formula & space group & theory & result & experimental value \\
\hline
hexagonal Co5 Hf1 & P6/mmm & GGA-PBE & density 10.19 g/cm^3; decomposition energy (negative if stable) 80 meV atom⁻¹; crystal binding energy relative to isolated atoms 5.37 eV/atom; D(E$_{F}$) 1.39 per eV per atom & - \\
orthorhombic Cs1 F4 Lu1 & Cmme & r²SCAN & density 6.20 g/cm^3; crystal binding energy relative to isolated atoms 5.32 eV/atom & - \\
hexagonal Mn5 P2 Se2 & P6$_{3}$mc & r2SCAN+rVV10 & density 5.18 g/cm^3; decomposition energy (negative if stable) 45 meV atom⁻¹; crystal binding energy relative to isolated atoms 4.01 eV/atom & - \\
monoclinic gallium borate & C2/c & GGA-PBE & density 5.09 g/cm^3; decomposition energy (negative if stable) 69 meV atom⁻¹; crystal binding energy relative to isolated atoms 5.67 eV/atom & - \\
cubic F6 Hg1 Mg1 Tl2 & Fm$\bar{3}$m & r²SCAN & density 7.93 g/cm^3; decomposition energy (negative if stable) 12 meV atom⁻¹; crystal binding energy relative to isolated atoms 3.55 eV/atom & - \\
Cs3NiO2(O2)2 & P-1 & r2SCAN+U & density 4.05 g/cm^3; decomposition energy (negative if stable) 11 meV atom⁻¹ & - \\
triclinic Be1 H7 La1 Mg1 & P1 & r²SCAN & density 3.06 g/cm^3; decomposition energy (negative if stable) 41 meV atom⁻¹; crystal binding energy relative to isolated atoms 2.92 eV/atom & - \\
cubic B3 Mn3 O12 Si2 & Ia$\bar{3}$d & r2SCAN+U & density 4.56 g/cm^3; decomposition energy (negative if stable) 157 meV atom⁻¹; D(E$_{F}$) 0.47 per eV per atom & - \\
orthorhombic Ba2 Bi3 Ca1 K3 & Imm2 & GGA-PBE & density 4.16 g/cm^3; decomposition energy (negative if stable) 57 meV atom⁻¹; crystal binding energy relative to isolated atoms 2.41 eV/atom & - \\
LiCuPO4 & I-4 & vdW-DF3-opt2 & density 3.40 g/cm^3; decomposition energy (negative if stable) 40 meV atom⁻¹ & - \\
orthorhombic N3 O3 Te8 Th6 & Amm2 & r2SCAN+rVV10 & density 8.84 g/cm^3; decomposition energy (negative if stable) 64 meV atom⁻¹; crystal binding energy relative to isolated atoms 6.10 eV/atom; D(E$_{F}$) 0.30 per eV per atom & - \\
Na2NiFeO4 & C2/m & r2SCAN+U & density 4.56 g/cm^3; decomposition energy (negative if stable) 10 meV atom⁻¹ & - \\
orthorhombic Ba1 Li4 Te3 & Cmcm & r²SCAN & density 4.14 g/cm^3; decomposition energy (negative if stable) 26 meV atom⁻¹; crystal binding energy relative to isolated atoms 3.29 eV/atom & - \\
tetragonal potassium calcium fluoride & P4/mmm & r²SCAN & density 2.84 g/cm^3; crystal binding energy relative to isolated atoms 4.69 eV/atom & KCaF3 (Pnma): density 2.67 g/cm³ (single crystal, laser host, lightly Yb-doped) \\
tetragonal lithium indium oxide & - & r²SCAN & density 5.86 g/cm^3; decomposition energy (negative if stable) -44 meV atom⁻¹; crystal binding energy relative to isolated atoms 4.36 eV/atom & - \\
orthorhombic N3 Ta1 U1 & Cmcm & r²SCAN & density 12.72 g/cm^3; crystal binding energy relative to isolated atoms 7.06 eV/atom & - \\
tetragonal Cu1 K1 Se1 & I4/m & r²SCAN & density 4.02 g/cm^3; decomposition energy (negative if stable) 36 meV atom⁻¹; crystal binding energy relative to isolated atoms 3.21 eV/atom & - \\
tetragonal Ca1 Ce2 Os3 Si3 & P4/nmm & r²SCAN & density 8.81 g/cm^3; decomposition energy (negative if stable) 27 meV atom⁻¹; crystal binding energy relative to isolated atoms 6.02 eV/atom; D(E$_{F}$) 0.77 per eV per atom & - \\
monoclinic F6 Mn1 Na2 V1 & P2$_{1}$/c & GGA-PBE & density 3.42 g/cm^3; decomposition energy (negative if stable) 86 meV atom⁻¹; crystal binding energy relative to isolated atoms 4.38 eV/atom & - \\
cubic Cs2 I6 Li1 Sc1 & Fm$\bar{3}$m & r²SCAN & density 4.37 g/cm^3; decomposition energy (negative if stable) 16 meV atom⁻¹; crystal binding energy relative to isolated atoms 3.04 eV/atom & - \\
LiGeSiN3 & Cc & GGA-PBE & density 3.90 g/cm^3; decomposition energy (negative if stable) 4 meV atom⁻¹; crystal binding energy relative to isolated atoms 5.00 eV/atom & - \\
Sm4Fe3PdO12 & P21/c & r²SCAN & density 7.49 g/cm^3; decomposition energy (negative if stable) 26 meV atom⁻¹ & - \\
tetragonal Ag1 As1 Rb2 Se4 & I$\bar{4}$2m & r2SCAN+rVV10 & density 4.80 g/cm^3; decomposition energy (negative if stable) 29 meV atom⁻¹; crystal binding energy relative to isolated atoms 3.01 eV/atom & - \\
C4S6 & P21/c & r2SCAN+D4 & density 2.07 g/cm^3; decomposition energy (negative if stable) 317 meV atom⁻¹ & - \\
TiTaCo4Ge2 & P4/mmm & r²SCAN & density 10.01 g/cm^3; decomposition energy (negative if stable) 65 meV atom⁻¹; crystal binding energy relative to isolated atoms 5.28 eV/atom; D(E$_{F}$) 0.17 per eV per atom & - \\
triclinic Bi1 Br4 Te2 & P$\bar{1}$ & r2SCAN+rVV10 & density 5.29 g/cm^3; decomposition energy (negative if stable) 18 meV atom⁻¹; crystal binding energy relative to isolated atoms 2.45 eV/atom & - \\
orthorhombic Be1 F4 V1 & Cmcm & r2SCAN+U & density 3.29 g/cm^3 & - \\
tetragonal As2 Rh3 & P$\bar{4}$m2 & GGA-PBE & density 9.65 g/cm^3; decomposition energy (negative if stable) 48 meV atom⁻¹; crystal binding energy relative to isolated atoms 5.04 eV/atom; D(E$_{F}$) 0.52 per eV per atom & - \\
CsBiS2 & P21/c & r²SCAN & density 4.46 g/cm^3; decomposition energy (negative if stable) 25 meV atom⁻¹; crystal binding energy relative to isolated atoms 3.09 eV/atom & - \\
monoclinic Au1 B1 Ba1 O3 & P2$_{1}$/m & r²SCAN & density 6.86 g/cm^3; decomposition energy (negative if stable) 20 meV atom⁻¹; crystal binding energy relative to isolated atoms 5.60 eV/atom & - \\
orthorhombic In1 Rb3 Sn4 & Cmcm & r²SCAN & density 3.99 g/cm^3; decomposition energy (negative if stable) 49 meV atom⁻¹; crystal binding energy relative to isolated atoms 2.48 eV/atom & - \\
LaEuHf2N4 & R-3m & r²SCAN & density 10.44 g/cm^3; decomposition energy (negative if stable) 3 meV atom⁻¹; crystal binding energy relative to isolated atoms 6.52 eV/atom; D(E$_{F}$) 0.44 per eV per atom & - \\